Simulation summary

When the V_N–Zn_Al center in wurtzite AlN (charge -1, spin 1/2, about Cs symmetry, nucleus: Al with 3 N at 1.90 to 1.94 Å, 3.11 Å from the atom with the most spin, mean of 2 alike) is calculated with HSE06, the aluminum-27 nuclear quadrupole coupling eQV_zz/h is 6.42 MHz, the nuclear quadrupole coupling asymmetry η is 0.17, the Voronoi spin population of the atom is 0.168 electrons, the l = 0 projected spin population in the atom's PAW sphere is 0.015 electrons, the p-orbital spin population in the atom's PAW sphere is 0.030 electrons and the integrated d spin density inside the atomic PAW sphere is 0.013 electrons.